Formula  Symmetry  Theory  Formation enthalpy [eV/atom]
Ti2ZrNi  P4/mmm  r2SCAN+rVV10  -0.15